| Compound | Space group | System | Functional | Remark | Result |
|---|---|---|---|---|---|
| amorphous SiO2 with 4.1 OH per nm² | - | reaction [C4H12NSi]* + Ru(chd)(CO)3 → [C4H12NSi]Ru(chd)(CO)2* + CO (Ru(chd)(CO)3 = tricarbonyl(1,3-cyclohexadiene)ruthenium) at a full inhibitor layer of bis(dimethylamino)dimethylsilane (bound by SiMe2(NMe2)2 + H* → SiC4H12N* + C2H7N; 2.1 per nm²), less one molecule per cell,, 1.45 nm² cell, gas at 10 Pa | transition-state theory on ωB97M-V//r²SCAN+rVV10 | not checked against measurements; an unconfirmed saddle; one patch of a glass that a learned potential made; the reference layer relaxed to a lower form; the slab has a lower form; with estimated vibrations | log10 of the rate constant from the adsorbed state in s⁻¹ at 250 °C -3.5 |
| hydroxylated monoclinic HfO2(001), with 7.6 bridging OH per nm² | - | adsorbed product of the step O-Hf(NEtMe)3* + H2O → O-Hf(NEtMe)2(OH)* + HNEtMe (earlier: Hf(NEtMe)4 binds at O-H and loses NEtMe as HNEtMe), coverage 0.95 per nm² | r²SCAN on r²SCAN+rVV10 geometries | the product may have lower forms | change in vacuum level on adsorption (after minus before) -0.39 eV |
| diamond cubic Si | Fd-3m | interstitial Mg, in its lowest form at each charge | HSE06 | - | relaxation volume ΔV_rel of the 0 charge state 10.2 Å^3 |
| ZnGaInO4 | P2/m | Vac_Zn, no cation disorder, net spin moment per supercell 1 μB in charge state -1 and 0 μB in charge state -2 | HSE06 | one charge is never the lowest (negative U); the carrier changes its orbital on the way; from an extrapolated curve; such barriers missed their lab check, and real ones can be far lower | height of the crossing point above the initial-state minimum in the configuration coordinate diagram, hole capture at q = -2 0.04 eV |
| monatomic nitrogen adsorbed on the (0001) facet of Ru after adsorption of ethyl-Cp groups to an areal density of 1.9 nm⁻² | - | lateral cell area: 1.59 nm² | optB88-vdW//rev-vdW-DF2 | the same calculation in rev-vdW-DF2 missed its lab check on clean surfaces | formation energy ΔEf with respect to gaseous NH3 and H2 -0.30 eV |
| three-reactant thermal ALD of molybdenum on the Mo(321) facet, with a MoCl4 dose, then an O2 dose, then a H2 dose | - | doses: 10 Pa for 2 s then 100 Pa for 10 s then 100 Pa for 10 s, with 5 s purges | a mean-field microkinetic model on optB88-vdW//rev-vdW-DF2 (worse than guessing on published processes) | this model missed its lab check; every site acts as a step edge in the model; saturation is unsure, as dense layers rebuild the surface; no growth of Mo; that may be false, as this functional puts deposition too far uphill | net per-cycle Mo growth at 300 °C 0.00 atoms/nm²; net per-cycle Mo growth at 400 °C -0.13 atoms/nm² |
| gas-phase silylation Ir(C2H4)2Cp + SiH4 → Ir(C2H4)2(SiH3) + CpH | - | - | transition-state theory with Eckart tunneling on ωB97M-V//ωB97X-D3(BJ) | not checked against measurements | log10 of the per-collision reaction probability at 100 °C in the high-pressure limit -21.8; log10 of the per-collision reaction probability at 200 °C in the high-pressure limit -18.0; log10 of the per-collision reaction probability at 300 °C in the high-pressure limit -15.5; log10 of the per-collision reaction probability at 400 °C in the high-pressure limit -13.7 |